At the PBEsol level, Cu3AuInSb (R3m, #160) (remark: doubtful: the cell and its end members may not have kept one structure) shows a mixing energy relative to Cu4InSb and Au4InSb in the F-43m structure of -17.47 meV atom⁻¹.